[r2SCAN+D3(BJ)-ATM+SOC] Ta2WCN2 (space group P1), neutral W monovacancy, 36-atom cell, from the pure elements (remark: doubtful: it includes the strain energy of another functional's geometry): defect formation energy = 3.77 eV
[AM05] ordered Sn0.2Ge0.6Si0.2 (space group Cm): density of states within about 0.4 eV of the Fermi level = 0.070 states/eV per atom
[optB86b-vdW] LaScTiIr2 (space group I-4m2), (100) face, 4.3 Å film: theoretical band gap = 0.00 eV
[hybrid DFT (HSE06)] Cu2Al5, (101)-cut slab, about 8 Å thick, with Co for the outermost Cu: theoretical band gap = 0.00 eV
[DFT (r2SCAN)] Rb2KAu3Bi2 (space group R-3m), neutral Rb-on-K antisite defect, 32-atom cell: mean outward shift of the defect site's first shell of neighbours = 0.012 Å, largest shift of a host atom = 0.033 Å
[mTASK] HgGaAlS3Se (space group P1): hole mass (harmonic mean over directions) = 0.559 m_e
[optB88-vdW] BaAsF (space group Cmcm), (110) face, 8.5 Å film (remark: doubtful: it includes the strain energy of another functional's geometry): surface energy = 0.75 J/m²
[DFT (r2SCAN)] TiNiSi4 (space group C2/m), neutral Ni monovacancy, 36-atom cell, from the pure elements: defect formation energy = 2.33 eV
[TM] Rh2Pd (space group P-3m1), Au substituting for Pd, 1 in 9 (remark: doubtful: it includes the strain energy of another functional's geometry): substitution energy = 0.19 eV
[WC] HfRuPtSi2 (space group I-4m2), (100) face, 7.9 Å film (remark: doubtful: it includes the strain energy of another functional's geometry): surface energy = 2.41 J/m²
[DFT (r2SCAN)] Cd4SnGeO8 (space group C2/m), neutral Ge self-interstitial, 28-atom cell: largest shift of a host atom = 1.800 Å
[DFT (r2SCAN)] Ta2AlC MAX phase, In substituting for Ta, 1 in 16: substitution energy = 3.60 eV
[DFT (r2SCAN)] KInSbH (space group R3m): energy of formation = -0.38 eV per atom
[GW (G₀W₀@r2SCAN)] BaMgTe2O7 (space group Ama2): theoretical widest gap near the Fermi level = 4.555 eV, theoretical gap between filled and empty levels = 4.555 eV
[SCAN] MnAl2O4 spinel (space group Fd-3m) (remark: not the ground state): theoretical band gap = 2.45 eV
[DFT (r2SCAN)] Ga3SiCN3 (space group Pm): energy of formation = -0.63 eV per atom
[DFT (r2SCAN)] Hf5Sn3 (space group P63/mcm), Sc substituting for Hf (8-fold site), 1 in 20: density of states within about 0.4 eV of the Fermi level = 0.562 states/eV per atom
[DFT (PBEsol)] MgGaAlSeS2Te (space group P1): transverse speed of sound in a polycrystal = 2.252 km/s, elastic Debye temperature = 255.7 K
[optB88-vdW] In2GaSe3 (space group C2/m), Pb substituting for Ga, 1 in 6 (remark: doubtful: it includes the strain energy of another functional's geometry): substitution energy = 0.87 eV
[DFT (PBEsol)] Pt3In (space group I4/mmm), (100) face, 6.1 Å film: density of states within about 0.2 eV of the Fermi level = 0.883 states/eV per atom
[DFT (PBEsol)] Zr3Rh2PdIn3 (space group P-62m): energy of formation = -0.68 eV per atom
[DFT (PBEsol)] Y3PSb2 (space group I4/mmm), (100) surface, 4.2 Å film: surface energy = 1.05 J/m²
[DFT (PBEsol)] Ag5F6 (space group C2/m): lattice constant a = 5.483 Å, lattice constant b = 9.704 Å, lattice constant c = 6.654 Å
[r2SCAN+SOC] YCu4Al2 (space group I4/mmm), (101) face, 7.9 Å film (remark: doubtful): density of states within about 0.2 eV of the Fermi level = 0.335 states/eV per atom